DFT results

Crystal, Symmetry, Case, Method, Remark, Result
trigonal WMnSrO6, No. 149, -, r²SCAN+rVV10, -, net spin moment 0.3 Bohr magnetons per atom
Ti2ZrMoS8, P2/m, -2.25% uniaxial strain along [100], HSE12, -, net spin moment 0.2 Bohr magnetons per atom
orthorhombic ordered K2CuAs0.5Sb0.5, No. 38, "[100] axis strained by -3%, remaining dimensions unchanged", PBEsol, doubtful, direction-averaged hole mass m_h (harmonic mean) 1.742 m₀
rhombohedral AlCo3Ag3, No. 160, ferromagnetically ordered, PBEsol, -, a-axis length 2.699 angstrom; length of lattice vector c 45.18 angstrom; density 9.220 g/cm3; mean NN distance 2.591 angstrom